Computed values

r2SCAN ΔSCF on r2SCAN+rVV10 geometries run on amorphous SiO2 surface at a coverage of 4.1 Si-CH3 groups per nm², C atom (in a molecule with no bond to the surface; bonded to 2 H, O and C; one of 4 alike) of intact adsorbed Si(OEt)4, at a coverage of 0.69/nm² (remark: not checked against measurements; one small patch, and a learned potential made the glass) finished: core-level C 1s binding-energy shift (relative to C bonded to 2 H, O and C in gaseous Si(OEt)4) = -1.02 eV, initial-state part of the C 1s shift (relative to C bonded to 2 H, O and C in gaseous Si(OEt)4) = -0.17 eV, final-state (screening) part of the C 1s shift (relative to C bonded to 2 H, O and C in gaseous Si(OEt)4) = -0.85 eV
PBEsol ΔSCF on r2SCAN+rVV10 geometries run on Ru(0001) (clean surface), C atom (in C11H13Hf; bonded to H, 2 C and Hf, and to Ru of the surface; one of 2 alike) of reacted HfCp2Me2 (split into C11H13Hf (on Ru) and CH3 (on Ru)), at a coverage of 0.99/nm² (remark: not checked against measurements; other products may be lower) finished: core-level C 1s binding-energy shift (relative to C bonded to H, 2 C and Hf in gaseous HfCp2Me2, after adding the adsorbate-free surface's work function) = -0.33 eV
r2SCAN ΔSCF on r2SCAN+rVV10 geometries run on Mo(110) (clean surface), C atom (bonded to 4 C) of intact adsorbed tBuCOOH, at a coverage of 0.89/nm² (remark: not checked against measurements) finished: core-level C 1s binding-energy shift (relative to C bonded to 4 C in gaseous tBuCOOH, after adding the adsorbate-free surface's work function) = -1.26 eV, initial-state part of the C 1s shift (relative to C bonded to 4 C in gaseous tBuCOOH, after adding the adsorbate-free surface's work function) = 0.71 eV, final-state (screening) part of the C 1s shift (relative to C bonded to 4 C in gaseous tBuCOOH, after adding the adsorbate-free surface's work function) = -1.97 eV